1. Hf5SnSe12 [F222]: r²SCAN (remark: doubtful: the cell and its end members may not have kept one structure) energy of mixing from SnSe2 and HfSe2 in the Fdd2 structure 35.12 meV/atom